First-principles data

## a single W adatom on Mo(110) with Sn in a quarter of its top layer
r2SCAN+rVV10 results
remark: the added element's arrangement is assumed
distance to the nearest Mo atom (at the easiest hop's saddle): 2.20 Å
height above the clean surface's outermost atom (at the easiest hop's saddle): 1.42 Å
Bader charge (at the easiest hop's saddle): -0.05 e
magnitude of its Hirshfeld spin moment (at the easiest hop's saddle): 1.07 μB